Simulation summary

1. Rb₂KCeBr₆ (space group P2₁/c, no. 14): r2SCAN+U Bader volume averaged over Rb sites 30.8 Å³, Bader volume averaged over K sites 22.0 Å³, Bader volume averaged over Ce sites 21.0 Å³, Bader volume averaged over Br sites 46.6 Å³
2. Zr₂Fe₃Ga (space group P6₃/mmc, no. 194): r2SCAN meta-GGA E_form -0.33 eV atom⁻¹
3. Zr₂V₄Fe₃C₃ (space group C2/c, no. 15): r2SCAN meta-GGA E_form -0.48 eV atom⁻¹
4. LaV3O9 (space group C2221): r2SCAN meta-GGA elastic modulus c44 8.1 GPa, elastic modulus c55 13.1 GPa, elastic modulus c66 23.4 GPa